Computed values

| Crystal | Case | Functional | Remark | Result |
|---|---|---|---|---|
| Nb diffusion along the (10-12)[1-210] symmetric tilt grain boundary in hcp Ru | - | DFT-PBEsol | the same calculation in r2SCAN missed its lab check | relative energy of substitutional Nb, referenced to the most stable Nb state there 0.00 eV; energy difference between the substitutional Nb–vacancy pair on Ru sites and the most stable state of Nb there 1.61 eV |
| AlEt3 adsorbed on bare bixbyite In2O3(111) | coverage 0.56 per nm², reacted: split into AlC4H10 (on O) and C2H5 (on O), 1 Al-C bond opened | RPBE-D3//r2SCAN+rVV10 | not checked against measurements; electrons probably enter the slab's conduction band, so it's sensitive to the cell and method; counts from the monomer, though the vapour can be largely dimers; other products may be lower | adsorption energy of the reacted state relative to the gas-phase molecule (negative if exothermic) -3.13 eV |
| reaction SiH3CH3* → CH3* + SiH3* on Ni-terminated δ-Ni2Si(100) (axes b < a < c) precovered with 5.7 Cl per nm² | 1.05 nm² cell | RPBE//rev-vdW-DF2 | the layer rearranges into a higher form than its reference, and a lower one may exist; the barrier may be too low, as DFT didn't follow the whole path | transition-state energy relative to the adsorbed reactant 1.48 eV; ETS − E(separately adsorbed products) 1.01 eV; transition-state level on the energy profile, with the gas-phase reactant as zero 0.95 eV |
| BAs (F-43m) with a substitutional germanium concentration of 1.1×10²¹ cm⁻³ (3.12% of the arsenic sublattice) | periodic array of neutral dopants, at the undoped r2SCAN lattice, no spin-orbit coupling | TASK on r2SCAN geometries | not checked against measurements | E_VBM − EF 0.427 eV; conduction band edge energy measured from the Fermi level 1.933 eV |
| formation of RhH(SiCl3)(acac) from Rh(acac) and SiHCl3 via gas-phase oxidative addition | acac: acetylacetonate | ωB97X-D3(BJ) | a ground state's spin is unsure | Hirshfeld partial charge on the Rh atom of the first reactant 0.36 e |
| GaP | silicon–magnesium complex (Si_{Ga}–Mg_{Ga}), charge 0, Cs symmetry | RPBE at r2SCAN's lattice | - | Si–P separation averaged over 4 neighbours of the defect's silicon atom (64-site supercell, single-k-point sampling) 2.274 Å |
| layered hexagonal (held flat) ZnS with Cd on 16.7% of the cation sites | stress-free, one quasi-random Zn40Cd8S48 cell | r2SCAN+rVV10 | not checked against measurements | lattice parameter a 4.007 Å; lattice parameter c 5.821 Å |
| O/GaAs(110) with 8.9 O atoms nm⁻² adsorbed on the originally clean surface | 1.35 nm² cell | r2SCAN+rVV10 | a rebuilt layer, which a real surface needn't reach | broken backbonds per supercell 12 |